{"compound": "Hf2MoTl", "space_group": "P4/mmm", "method": "r2SCAN", "calculated energy gap [eV]": 0.0}
{"compound": "TlC4N4H2", "space_group": "C2/c", "method": "a learned potential, on slabs that it relaxed and DFT didn't", "area-weighted surface energy of the Wulff shape (MLIP-relaxed slabs, no DFT relaxation) [J m⁻²]": 0.21, "Wulff area fraction of the main facet family from slabs relaxed with a machine-learning potential but not with DFT [%]": 32, "equilibrium crystal shape (ECS) flatness (slabs relaxed by ML potential, not DFT)": 1.24, "equilibrium morphology elongation (slabs optimised with an ML potential, not with DFT)": 1.79, "sphericity of the equilibrium crystal shape from slabs relaxed with a machine-learning potential rather than DFT": 0.86}
{"compound": "LiGe2As3", "space_group": "Cc", "method": "r²SCAN+rVV10", "modulus of elasticity in shear [GPa]": 27, "Young's modulus [GPa]": 70}
{"compound": "SrCu4Au8", "space_group": "I4/mmm", "method": "r2SCAN", "modulus of elasticity in shear [GPa]": 30, "Young's modulus [GPa]": 82}
{"compound": "K3V3O8", "space_group": "P-3m1", "system": "(0001) surface plane", "method": "r²SCAN+U", "H2O adsorption energy (ΔE_ads) at a cationic metal or metalloid center [eV]": -0.90, "CO adsorption energy (ΔE_ads) at a cationic metal or metalloid center [eV]": -0.17, "E_ads(CO) − E_ads(H2O) on a metal or metalloid ion [eV]": 0.73}
{"compound": "PbLaSe3", "space_group": "P21/c", "method": "r²SCAN+rVV10", "atomic volume [Å³/atom]": 30}
{"compound": "In2AlN3", "space_group": "Cmc21", "method": "r2SCAN", "remark": "no self-trapped carrier was found", "hole self-trapping energy [eV]": 0.00}
{"compound": "FeCo4Al", "space_group": "P3m1", "method": "r²SCAN+rVV10", "ΔEf [eV atom⁻¹]": -0.2}